Formula; Case; Functional; Remark; Average defect-induced change in the initial-state O 1s binding energy of the same atoms [eV]
amorphous InGaZnO4; "20 O atoms (those within 4 Å of the defect) at an O vacancy holding one H (charge -1; as H on metal; the missing O was bonded to 1 In and 3 Zn; nearest metals In at 1.4 Å, Zn at 2.2 Å, Zn at 2.4 Å, Zn at 3.0 Å and In at 3.2 Å)"; DFT-r2SCAN; "not checked against measurements; a learned potential made the glass; metals trap two of the electrons, and in HSE06 such forms are almost never as stable as charge +1; includes a lasting rearrangement of the glass; without the cell's charged background, about 0.2 eV higher per unit of positive charge"; -0.10